Calculated properties

Zr2CdN2Cl4 in No. 186 by r2SCAN+rVV10 -> density 4.40 g/cm³, energy above competing phases 12 meV/atom, cohesive energy 5.05 eV/atom
Mg(SO3F)2·H2O in P2/c by HSE06+D3 -> volume 12.6 Å³ per atom